formula & space group & system & method & remark & result \\
\hline
F-terminated m-HfO2(-111) (18.3 F nm⁻²) & - & N atom (bonded to 2 C and Hf, and to Hf of the surface) of intact adsorbed HfCp(NMe2)3, adsorption density 0.76 nm⁻² & PBEsol ΔSCF on r2SCAN+rVV10 geometries & its lab check passed, but had no case like this; the surface is metastable, as it has a lower form; a bond of the surface opens & core-level N 1s binding energy (from the vacuum level of the adsorbate-free surface, calibrated to one measured line) 405.82 eV \\
amorphous In-Ga-Zn-O (In:Ga:Zn = 1:4:1) & - & O atom (bonded to 3 Ga; 2.81 Å from the defect) at an O vacancy (charge +2; the missing O was bonded to 1 In and 2 Ga; nearest metals Ga at 2.1 Å, In at 2.1 Å, Ga at 2.6 Å, Ga at 3.0 Å and In at 3.5 Å) & HSE06 on r2SCAN geometries & such values missed their lab check; a learned potential made the glass & quadrupole coupling C_Q of ¹⁷O 4.98 MHz \\
Mo2C & Pbcn & F migration by the interstitial mechanism, in the slowest direction, along [100] & PBEsol + harmonic transition-state theory on rescaled r2SCAN geometries and vibrations & not checked against measurements & log10 of the diffusivity in m²/s (100 °C) -32.8; log10 of the diffusivity in m²/s (400 °C) -21.3; log10 of the diffusivity in m²/s (800 °C) -16.0; activation energy of diffusion (Arrhenius slope at 400 °C) 1.90 eV; log10 of the diffusion prefactor D0 in m²/s (400 °C) -7.0 \\
oxidative addition Co(CH2CHCH2)(CO)2(g) + CH4(g) → CoH(CH2CHCH2)(CH3)(CO)2(g) & - & - & ωB97X-D3(BJ) & - & Hirshfeld charge on the Co in the first reactant -0.01 e; C-H distance (reacting bond in the second reactant) 1.10 Å; C-H Mayer bond order (reacting bond in the second reactant) 1.00; Hirshfeld charge on the C in the second reactant -0.17 e \\
polar orthorhombic (Pca21) HfO2 with Se on 6.25% of the anion sites & - & σ = 0, Hf32O60Se4 supercell & r2SCAN+rVV10 & - & density 10.467 g/cm³; effective polar phonon frequency 280 cm-1 \\
α-cristobalite SiO2(101) surface with 4.9 single silanol groups per nm² & - & band of the antisymmetric C-H stretch of CH3 bonded to Si (6 modes per cell) at the reacting site before the step O-SiMe3* + ZnEt2 → O-ZnEt* + SiMe3Et (earlier: SiMe3(NMe2) binds at O-H and loses NMe2 as HNMe2), 1.6 nm² per periodic cell & GGA-PBEsol & - & mean length of the stretching bonds 1.104 Å \\
IrO2 & P42/mnm & Fe on the O site (Fe_{O}), chemical potentials bounded by the elemental phases or spontaneous vacancy formation, competing compounds not considered & optB86b-vdW on r2SCAN geometries & not checked against measurements & solution energy (Ir-rich, Fe from bulk Fe) 3.16 eV; solution energy (O-rich, Fe from bulk Fe) 4.58 eV \\
bond-breaking step CH3OH* → CH3O* + hydrogen adatom on molybdenum (321) with a preadsorbed CH2CHCH2 density of 2.7 nm⁻² & - & slab cell with a surface area of 1.11 nm² & r2SCAN+rVV10//rev-vdW-DF2 & not checked against measurements; the layer rearranges into a higher form than its reference, and a lower one may exist & reaction energy (each species adsorbed separately) -1.81 eV \\
Si-O bond cleavage of the Si(OH)3-OSi(CH3)3 cluster for a silylated oxide or low-k film, via acid hydrolysis by H3O⁺ in water & - & 3 extra explicit H2O, [etchant] = 1 M, associative pathway & ωB97M-V/SMD//B3LYP-D4 & this method missed its lab check; probably too high, as the hydronium must stay beside the bond & Gibbs energy of the reactant complex relative to the separated reactants (25 °C) 29.9 kJ/mol; Gibbs energy of the intermediate relative to the separated reactants (adduct, 25 °C) 86.9 kJ/mol; Gibbs energy of the second transition state relative to the separated reactants (Si-O breaks and H transfer, 25 °C) 89.3 kJ/mol; Gibbs energy of the product complex relative to the separated reactants (25 °C) 49.5 kJ/mol \\
polar orthorhombic (Pca21) ZrO2 with Sc on 3.12% of the cation sites and H on 1.56% of the anion sites & - & stress-free, one quasi-random Zr31ScO63H cell, uniform polarization reversal with the polar and spacer layers swapping roles & GGA-PBEsol & not checked against measurements & energy of the reversed state relative to the start, with the dopants left in place 9.2 meV per formula unit; spontaneous polarization (half the charge switched along c) 53.6 μC/cm² \\
AlN & P63mc & Cr substituting for Al at a c-type threading screw dislocation (TSD), b = [0001], line direction [0001], lowest-energy core found, one defect every 10.0 Å along the line & dielectric-dependent r2SCAN hybrid on r2SCAN geometries & the same calculation in r2SCAN missed its lab check in Si & binding energy to the dislocation (positive if they attract, Fermi level at mid-gap, charge -1 at the core and 0 in the bulk) 2.22 eV \\
*NH3 + *Br → *NH2 + *HBr on ZrAl3(110) (D0₂₃, Al-terminated) & - & - & r2SCAN+rVV10//rev-vdW-DF2 & not checked against measurements & reaction energy (each species adsorbed separately) 1.13 eV \\